Calculated properties

| Formula | Symmetry | System | Functional | Remark | Result |
|---|---|---|---|---|---|
| α-Al2O3 | - | Ta at the Al position, net spin 2 μB at charge 0 and 3 μB at charge -1 | DD-r2SCAN | - | mass-weighted atomic displacement between the relaxed 0 and -1 charge states 1.02 amu^½ Å; max. atomic displacement, 0/-1 0.07 angstrom |
| F/NH-terminated a-Si3N4 (4.3 F/nm², 4.3 NH/nm²) | - | etch step (*N)2SiF2 + ClF3(g) → (*N)SiF3 + *N(ClF2) (ClF3 breaking the Si-N back bond; once the site has reacted with 1 HF), at the Si that starts bonded to F at 1.58, F at 1.58, N at 1.72 and N at 1.74 Å, whose 1.72 Å bond breaks, 1.16 nm² cell | transition-state theory on HSE06-D3(BJ)//r2SCAN+rVV10 | r2SCAN+rVV10 missed its lab check on barriers; a lower path may exist; its edge-sharing tetrahedra may be unusually reactive; its electronic state is in doubt; one patch of a glass that a learned potential made; one site of one small amorphous model; the surface is metastable, as it has a lower form | log10 of the reaction rate per free site in s⁻¹ from the gas phase at 1 Torr and 25 °C -14.8; log10 of the reaction rate per free site in s⁻¹ from the gas phase at 1 Torr and 250 °C -7.4; log10 of the reaction rate per free site in s⁻¹ from the gas phase at 1 Torr and 600 °C -3.2; log₁₀ of the surface reaction rate constant k (s⁻¹) from the adsorbed state at 25 °C -9.4; log₁₀ of the surface reaction rate constant k (s⁻¹) from the adsorbed state at 250 °C 0.5; log₁₀ of the surface reaction rate constant k (s⁻¹) from the adsorbed state at 600 °C 5.8 |
| alpha-quartz SiO2 | P3221 | pair made of Al at the Si position and Cu in an interstitial position, charge +1, C1 symmetry, atom: the defect's Al, with 4 O as neighbours | r²SCAN | - | highest single-atom vibrational wavenumber with all other atoms frozen 675 cm^-1; Einstein wavenumber along the intermediate principal axis (all other atoms fixed) 552 cm^-1; Einstein-oscillator wavenumber ν̃_E for one atom vibrating along its axis of smallest force constant in an otherwise rigid lattice 390 cm^-1 |
| TaCl5* on bixbyite Y2O3(111) fluorinated with 3.1 bridging F per nm² | - | coverage 0.52 per nm², intact | r2SCAN+rVV10 | - | surface deformation energy 1.66 eV; adsorbate distortion energy 1.70 eV; adsorbate-surface interaction energy E_int at the adsorbed geometry -6.60 eV; nonlocal vdW term of the adsorption energy -0.56 eV; change in zero-point energy upon adsorption 0.02 eV; ω_max of the adsorbate (harmonic) 375 cm^-1 |
| SiC | F-43m | in shear on (110) along [001], other stresses relaxed | RPBE | - | shear stress based on instantaneous area at a shear strain γ of 28% 44.9 GPa |
| a-Zn2SiO4 | - | reaction Si-O + H2 → Si-H + H-O of one molecule with one Si-O bond, at one 1.65 Å bond picked for a low product, with the attacked Si bonded to 4 O, and the leaving O to 1 Si and 2 Zn at angles of 91° and 111° to the bond, in the product | r2SCAN+rVV10 | a learned potential made the glass; other bonds change too; reducing the cations instead may be far more favourable | Bader charge on the attacked Si atom 3.13 e; Bader charge on the leaving O atom -1.25 e; QTAIM charge of the molecule's attacking H atom -0.67 e; Bader charge of the transferred hydrogen 0.62 e |
| amorphous InGaZnO4 surface with 6.9 OH groups per nm² | - | band of the O-H stretch of weakly hydrogen-bonded OH bonded to Ga (one mode per cell) at the reacting site after the step O-ZrCl3* + H2O → O-ZrCl2(OH)* + HCl (earlier: ZrCl4 binds at O-H and loses Cl as HCl), 1.2 nm² cell | GGA-PBEsol | not checked against measurements; one small patch, and a learned potential made the glass; other bonds also changed, which the equation doesn't show; the product may have lower forms; rough, from few k-points | in-plane IR intensity per cell (x + y) 540 km/mol |
| the reaction SiBr3CH3* → SiBr2CH3* + Br* on Si-terminated Mo5Si3(110) | - | - | harmonic transition-state theory on RPBE//rev-vdW-DF2 | DFT didn't follow the whole path | log₁₀(k_−1/s⁻¹), reverse step, per site with θ = 1 for each reacting adsorbate, T = 300 °C -2.4; log10 of the reactive sticking probability at 300 °C -14.5 |
| cation-codoped polar orthorhombic HfO2 containing Y (6.25% of cation sites) and V (6.25% of cation sites) | - | stress-free, one quasi-random Hf28Y2V2O64 cell | HSE | not checked against measurements | Hill-averaged bulk modulus 162 GPa; VRH shear modulus 83 GPa |
| one Re atom on suspended single-layer 1H-WS2 with a vacancy cluster of one W plus three nearest-neighbour S atoms, cut from the top face | - | where it lands from above, in a periodic sheet of 77 atoms | r2SCAN+rVV10 | - | HOMO energy relative to the vacuum level on the atom's side -5.59 eV; LUMO energy referenced to vacuum at the atom-bearing face -5.06 eV |
| aluminum substituting for gallium together with added fluorine near the amorphous HfO2/amorphous InGaZnO4 interface | - | 2.9 Å into the amorphous InGaZnO4 from interface 1 | HISS | one site in one model; involves a charge at which the stack's own anions bond to each other; its depth differs with its charge; the same calculation in HSE06 missed its lab check | thermodynamic transition level ε(+1/-1) relative to the valence band maximum of amorphous InGaZnO4 1.87 eV |
| reaction 4 Al(CH3CH(CH2)CH3)3(g) + Cu(acac)2(g) → CuAl2(s) + 2 Al(CH3CH(CH2)CH3)2(acac)(g) + 4 CH3CH(CH3)CH3(g) + 4 CH3C(CH2)CH3(g) | - | acac: acetylacetonate | RPBE//rev-vdW-DF2 | this method missed its lab check, putting depositions too far uphill | reaction energy (electronic) -6.46 eV; free energy of reaction, ΔGr, at 200 °C and a partial pressure of 1 bar for each gas -10.02 eV; free energy of reaction, ΔGr, at 300 °C and a partial pressure of 1 bar for each gas -10.73 eV; free energy of reaction, ΔGr, at 400 °C and a partial pressure of 1 bar for each gas -11.42 eV |
| HfC | Fm-3m | In migration by the vacancy mechanism, on Hf's site, paired with a vacancy of Hf, rich limits set by the pure elements or spontaneous vacancies, ignoring other compounds | optB86b-vdW on r2SCAN geometries | the same calculation in r2SCAN missed its lab check; a lower resting form isn't counted; a lower path may be missing; diffusion in real samples may be far faster | Ea for diffusion, equilibrium cv, Hf-rich 11.64 eV; Ea for diffusion, equilibrium cv, C-rich 10.22 eV |
| amorphous Ga2O3 | - | O atom (bonded to 3 Ga; 2.86 Å from the defect) at interstitial H (charge -1; as a hydroxyl; nearest metals Ga at 2.4 Å, Ga at 2.6 Å, Ga at 3.0 Å, Ga at 3.4 Å and Ga at 3.4 Å) | r²SCAN | such values missed their lab check; a learned potential made the glass; metals trap two of the electrons; includes a lasting rearrangement of the glass | electric quadrupole coupling constant C_Q of the O-17 nucleus 6.35 MHz; ηQ 0.32 |
| [Hf(C6H10NO4)(OH)(H2O)2](aq) | - | capped trigonal prismatic, singlet, ligand bound by 2 alcohol O, 1 amine N and 1 carboxyl O; ligand, in any protonation state: bicinate | B3LYP-D4/C-PCM with 12 explicit outer waters | - | number of H-bonds accepted from outer-shell waters 6 |
| a single Al adatom at a B step (with a triangular microfacet) of Au(111) | - | - | transition-state theory on PBEsol with r2SCAN+rVV10's prefactor | the same calculation in r2SCAN+rVV10 missed its lab check on barriers; the adatom is metastable, as it's lower once it enters or rearranges the surface | step-edge diffusion hop rate per path along the lower side of the step at 25 °C 8.6e+08 s⁻¹; step-edge diffusion hop rate per path along the lower side of the step at 100 °C 4.6e+09 s⁻¹; step-edge diffusion hop rate per path along the lower side of the step at 250 °C 3.1e+10 s⁻¹; step-edge diffusion hop rate per path along the lower side of the step at 400 °C 9e+10 s⁻¹ |
| CdMg3Te4 | P-43m | Ta in an interstitial position, an ordered alloy | DD-RSH-CAM | a lower state may be missing; this method missed its lab check on levels | 300 K emission peak width (FWHM) for capture of a VBM hole by the +1 charge state 0.35 eV |
| AlN(0001) surface with three F atoms per four surface Al atoms | - | O atom (bonded to H and C, and to Al of the surface; donating an H bond to F) of intact adsorbed EtOH, coverage 1.00 per nm² | PBEsol ΔSCF on r2SCAN+rVV10 geometries | not checked against measurements; the slab has an unscreened polarization field; a bond of the surface opens | O 1s BE shift relative to O bonded to H and C in gaseous ethyl alcohol 0.96 eV |
| rhombohedral perovskite AlLaO3 | - | Si in an interstitial position | r²SCAN | - | nearest-neighbour Si–O distance, charge state +4 1.59 angstrom; nearest-neighbour Si–O distance, charge state +3 1.71 angstrom; nearest-neighbour Si–O distance, charge state +2 1.78 angstrom; nearest-neighbour Si–O distance, charge state +1 1.84 angstrom; nearest-neighbour Si–O distance, charge state 0 1.87 angstrom |
| HCOO adsorbed on O-precovered Ru(0001) with 9.8 O atoms per nm² | - | 1.02 nm² cell | RPBE//rev-vdW-DF2 | the same calculation in rev-vdW-DF2 missed its lab check on clean surfaces | formation energy E_f with respect to gaseous H2O, CH4 and H2 1.93 eV; adsorption energy difference from the bare surface (positive if weaker) 0.37 eV |
| the reaction MoOF4* → MoOF3* + F* on Mo(110) precovered with 14.3 Al per nm² | - | 1.12 nm² cell | RPBE//rev-vdW-DF2 | an adsorbed state may be short-lived; it may split as it lands | barrier height from the adsorbed reactant to the transition state 0.11 eV |
| isolated slab with 7 metal-atom layers built from bulk P42/nmc Hf0.5Zr0.5O2 in the (112) orientation | - | indexed on a 3.6 × 3.6 × 5.2 Å cell, Hf and Zr in alternate planes, bare | r2SCAN+rVV10 | not checked against measurements; it may have no barrier to the lower form; only metastable | separation of cation layers 1 and 2 (layer 1 at the face with the higher vacuum level) 1.483 angstrom; separation of cation layers 2 and 3 (layer 1 at the face with the higher vacuum level) 2.069 angstrom; separation of cation layers 3 and 4 (layer 1 at the face with the higher vacuum level) 1.815 angstrom; separation of cation layers 4 and 5 (layer 1 at the face with the higher vacuum level) 1.732 angstrom; separation of cation layers 5 and 6 (layer 1 at the face with the higher vacuum level) 2.089 angstrom; separation of cation layers 6 and 7 (layer 1 at the face with the higher vacuum level) 1.470 angstrom |
| oxygen-vacancy–hydrogen complex near the interface of o-Hf0.5Zr0.5O2(100) grown on a-SiO2 | - | 0.3 Å into the orthorhombic Hf0.5Zr0.5O2 from interface 2 | HISS | one site in one model; the defect moves or rebonds away from this site; the passivant doesn't stay bonded at the defect; includes a wider rearrangement of the stack; its depth differs with its charge; not checked against measurements | dissociation energy for release of a free H atom, defect charge q = +1 in both initial and final states 3.60 eV |
| gaseous PCl | - | name: phosphorus monochloride | binary-encounter-Bethe (BEB) theory on Hartree-Fock orbitals with an ωB97M-V threshold | this method missed its lab check | maximum total EI cross section 6.87 Å² |
| reaction Al(CH3)I2* → AlI2* + CH3* on Al-terminated D0₂₃-ZrAl3(110) | - | - | harmonic transition-state theory on optB88-vdW//rev-vdW-DF2 | the same calculation in rev-vdW-DF2 missed its lab check on barriers | 200 °C forward rate constant, log10(k/s⁻¹) 11.8; 300 °C forward rate constant, log10(k/s⁻¹) 12.0; 400 °C forward rate constant, log10(k/s⁻¹) 12.1; log₁₀(k_−1/s⁻¹), reverse step, per site with θ = 1 for each reacting adsorbate, T = 300 °C 11.1; log10 of the reactive sticking probability at 300 °C 0.0 |
| the gas-phase ion-pair formation e⁻ + Mo(allyl)(CO)2 → Mo(CO)2⁺ + allyl⁻ + e⁻ | - | - | CCSD(T)//ωB97X-D3(BJ) | not checked against measurements; some of this molecule's thresholds have a large triples correction; a ground state's spin is unsure | reaction threshold energy from thermochemistry at 0 K 9.42 eV |
| AlRh | Pm-3m | bound He–vacancy pair, with the vacancy on the Rh site,, He next to 8 Al and 6 Rh, including the vacancy's formation, He taken from He gas, removed Rh referred to the pure element | RPBE on rescaled r2SCAN geometries | not checked against measurements | solution energy E_sol excluding zero-point energy 3.37 eV; dissolution energy with r2SCAN zero-point correction 3.47 eV |
| fcc Ir Σ9 (221)[1-10] symmetrical tilt grain boundary containing W | - | substituting for Ir, 1.13 solute atoms per nm² | PBEsol with spin–orbit coupling + Landauer transport | the same calculation in r2SCAN missed its lab check on pure metals' clean boundaries; may not be converged | additional specific resistance due to the solute 0.055 fΩ m²; area-normalized resistance 0.726 fΩ m²; average probability of electron reflection 57.6 %; conductance per area from the Landauer formula 0.7935 ×10¹⁵ S/m² |
| threefold-coordinated As with a dangling bond (bonded to one Al, one Ga and one In) near the interface of Al2O3 on As-terminated (001) In0.5Ga0.5As | - | 1.0 Å into the In0.5Ga0.5As from interface 2, the lower As-terminated (001) face of In0.5Ga0.5As against Al2O3, total charge -1, reaction: As-H → bare As + H in a nearby bond | HISS + transition-state theory with a kT/h prefactor | one path at one site in one model; the bonds that change differ from those named; not checked against measurements | log10 of the ZPE-corrected forward rate constant in s⁻¹ at 125 °C 1.6; log10 of the ZPE-corrected forward rate constant in s⁻¹ at 400 °C 6.4; log10 of the ZPE-corrected reverse rate constant in s⁻¹ at 125 °C 2.5; log10 of the ZPE-corrected reverse rate constant in s⁻¹ at 400 °C 7.0 |
| monoclinic HfO2 | P21/c | pair made of Ca at the Hf position and N at the O position, charge -2, spin 1/2, on the O site with 4 Hf at a mean 2.20 Å, about C1 symmetry, nucleus: N with 3 Hf at 2.14 to 2.19 Å and 1 Ca at 2.48 Å, part of the defect and with the most spin | r2SCAN on HSE06 geometries | - | quadrupolar coupling constant CQ for nitrogen-14 5.85 MHz; site spin magnetisation (Voronoi-cell integration) 0.815 electrons |
| reaction SiH4* + Cl* → SiH3* + HCl* on Rh(211) precovered with 5.6 Cl per nm² | - | 1.07 nm² cell | r2SCAN+rVV10//rev-vdW-DF2 | the same calculation in rev-vdW-DF2 missed its lab check on clean surfaces' barriers; an adsorbed state may be short-lived; only an estimate, as no saddle converged; the slab's lower magnetic state isn't used | reverse barrier height, Eb,rev, from products at infinite separation on the surface 2.44 eV |
| amorphous ternary oxide containing gallium and zinc in a mole ratio of 1 to 2 | - | Zn atom (bonded to 4 O at 1.95 to 2.05 Å), defect-free, quenched sample 4 | r²SCAN | such values missed their lab check; a learned potential made the glass | electric quadrupole interaction constant C_Q(⁶⁷Zn) 25.0 MHz; ηQ 0.15 |